* Si2Se (space group Cmcm, No. 63), at 2 GPa: rVV10 volume 22 Å³/atom
* La3SnO (space group Pm-3m, No. 221): WC volume 25 Å³/atom
* Ni8Sn (space group I4/mmm, No. 139): DFT-LDA (remark: doubtful) volume 11 Å³/atom
* Mg4N2Se (space group Cmcm): PET-OMat-S (machine-learned potential) volume 14 Å³/atom
* half-Heusler TiPtGe (space group F-43m), +1.5% biaxial strain in the (110) plane: DFT (PBEsol) volume 18 Å³/atom
* CaCuNiGa2 (space group I-4m2, No. 119): AM05 volume 17 Å³/atom
* Pb4SnSe5 (space group R-3m, No. 166): HSE06 hybrid DFT volume 29 Å³/atom
* YIrP2 (space group I-4m2, No. 119): HSE06 hybrid DFT volume 18 Å³/atom